DFT results

Stillinger-Weber (force field) gives CdZnSSe (space group P3m1) (+3.6% uniaxial strain along [0001]) (remark: without LO-TO splitting) a maximum zone-center phonon frequency (no LO-TO splitting) of 420 cm⁻¹.